Computed values

## α-UO3(10-10) slab (P-3m1), 9.8 Å slab
r²SCAN results
electron affinity: 5.77 eV

## Cd2ZnS2Se (R3), neutral S vacancy (next to 2 Cd and 2 Zn), 48-atom cell, from the pure elements
r²SCAN+rVV10+SOC results
remark: doubtful: it includes the strain energy of another functional's geometry
formation energy: 3.16 eV

## MgPd2(100) slab (Pnma), 10.9 Å slab
r²SCAN results
surface energy: 1.52 J/m2

## IrSbTe(001) slab (P213), 12.8 Å slab
LDA results
surface energy: 1.42 J/m2